Computed values

- CF3CO* → CCF3* + O* on Ir(111) with 5.8 × 10¹⁴ O atoms/cm² present beforehand, A = 1.03 nm²: rev-vdW-DF2 (remark: not checked against measurements) reaction energy at infinite separation of the adsorbed species 0.20 eV
- dissociation of adsorbed NH into adsorbed H and N on Rh(100): RPBE//rev-vdW-DF2 (remark: not checked against measurements) reaction energy at infinite separation of the adsorbed species 0.20 eV